Simulation summary

r²SCAN+rVV10 run on polar o-HfO₂ co-doped on the cation sublattice with Gd (3.12%) and Ta (3.12%), stress-free, one quasi-random Hf30GdTaO64 cell (remark: not checked against measurements) finished: mean optical permittivity = 4.75
HSE06 run on Hf₀.₅Zr₀.₅O₂ (Pca2₁) doped with Ti at 9.38% of the cation sublattice, stress-free, one quasi-random Zr15Hf14Ti3O64 cell (remark: not checked against measurements) finished: mean optical permittivity = 4.65
LDA run on Pb-doped m-HfO₂ (P21/c), 6.25 cat% Pb, with 3.12% compensating O vacancies, stress-free, one quasi-random Hf30Pb2O62 cell (remark: not checked against measurements) finished: mean optical permittivity = 5.17
PBEsol run on polar o-Hf₀.₅Zr₀.₅O₂ co-doped with cation-site Nb (12.5%) and anion-site N (6.25%), stress-free, one quasi-random Hf14Zr14Nb4O60N4 cell (remark: not checked against measurements) finished: mean optical permittivity = 5.85
HSE06 run on polar orthorhombic (Pca21) HfO2 with Al on 3.12% of the cation sites and F on 1.56% of the anion sites, stress-free, one quasi-random Hf31AlO63F cell (remark: not checked against measurements) finished: mean optical permittivity = 4.35
LDA run on Hf₀.₅Zr₀.₅O₂ in the tetragonal P42/nmc structure with Lu replacing 6.25% of the cations, charge-balanced by vacancies on 1.56% of the O sites, clamped to the polar phase's (111) plane at +2% biaxial strain, in its own lowest orientation, one quasi-random Hf15Zr15Lu2O63 cell (remark: not checked against measurements; the tetragonal cell is distorted, and is tetragonal only on average) finished: mean optical permittivity = 5.26
HSE06 run on tetragonal (P42/nmc) Hf0.5Zr0.5O2 with La on 12.5% of the cation sites, Si on 6.25% of the cation sites and compensating vacancies on 3.12% of the O sites, stress-free, one quasi-random Hf13Zr13La4Si2O62 cell (remark: not checked against measurements; the tetragonal cell is distorted, and is tetragonal only on average) finished: mean optical permittivity = 4.35
LDA run on Mg-doped m-HfO₂ (P21/c), 3.12 cat% Mg, with 1.56% compensating O vacancies, stress-free, one quasi-random Hf31MgO63 cell (remark: not checked against measurements) finished: mean optical permittivity = 4.90